Calculated properties

We ran r2SCAN+D3(BJ) on Ta2Se5 (Pmmn, no. 59) (biaxially strained by -1% in the (001) plane) and found that its calculated electronic band gap is 0.8 eV.
When WAlO4 (C2/m) is calculated with DD-r2SCANH, the calculated electronic band gap is 2.7 eV.
We ran DFT (r2SCAN) on Ta3NbO10 (Cm) (-0.8% biaxial strain in the (001) plane) and found that its calculated electronic band gap is 2.6 eV.
When RhYH6 (R-3m, no. 166) is calculated with hybrid DFT (HSE06), the calculated electronic band gap is 1.9 eV.
When ZrFeMnGe2 (I-4m2, no. 119) (under 6 GPa) is calculated with DFT (LDA), the calculated electronic band gap is 0.0 eV.
When Pb4Se3Te (P2/c) is calculated with hybrid DFT (HSE06), the calculated electronic band gap is 0.7 eV.
When SnH2F2 (C2/c, no. 15) is calculated with HSE06+D3 (remark: doubtful: it relaxed to a cell whose proportions differ from the given one's by over 8%), the calculated electronic band gap is 6.9 eV.
We ran DFT (r2SCAN) on coesite (SiO2) (C2/c, no. 15) (biaxially strained by -0.8% in the (010) plane) and found that its calculated electronic band gap is 6.6 eV. In experiments on unstrained SiO2 (amorphous, fused silica), the band gap is 9.0 eV (298 K).
We ran hybrid DFT (HSE06) on HfVO4 (C2/m) and found that its calculated electronic band gap is 3.1 eV.
When Mg5SSeTe3 (R3m, no. 160) (+1.2% axial strain in the [1-100] direction) is calculated with LAK, the calculated electronic band gap is 2.5 eV.
When Pb2Be2SSe3 (P3m1, no. 156) is calculated with M05-2X, the calculated electronic band gap is 2.7 eV.
When Na3Rb2Br5 (C2/m, no. 12) (+1% axial strain in the [001] direction) is calculated with B1WC, the calculated electronic band gap is 5.1 eV.